DFT results

Compound & Symmetry & Method & Density of states at the Fermi level [per eV per atom] \\
\hline
CaCu4P3 & P4/mmm & r2SCAN meta-GGA & 0.27 \\
Bi1 Pd6 Zn1 & P4/mmm & r2SCAN meta-GGA & 0.73 \\
Ni8RuPt2 & P-1 & r2SCAN meta-GGA & 0.99 \\
La1 Ni2 Y3 & C2/m & r2SCAN meta-GGA & 0.90 \\
Ni4Pd2O9 & P-3c1 & r2SCAN+U & 0.24 \\
Hf2Ni2Al & Cmmm & r2SCAN meta-GGA & 0.62 \\
V12PtSn3 & Pmmm & r2SCAN meta-GGA & 0.98 \\
In1 S1 Y2 & R$\bar{3}$m & r2SCAN+rVV10 & 0.46 \\
Fe1 La1 Si2 & P$\bar{1}$ & r2SCAN meta-GGA & 0.42 \\
Rh5 Si3 & Pbam & r2SCAN meta-GGA & 0.51 \\
Ni6PdPt5 & Immm & r2SCAN meta-GGA & 1.06 \\
VFeSb & F-43m & r2SCAN meta-GGA & 0.22 \\
Al1 Au3 Ba1 & Immm & r2SCAN meta-GGA & 0.37 \\
C3 Nb2 V2 & C2/m & r2SCAN meta-GGA & 0.50 \\
LaAg7Al5 & Imm2 & r2SCAN meta-GGA & 0.34 \\
C1 Ge1 Mg1 Y2 & P4/mmm & r2SCAN meta-GGA & 0.083 \\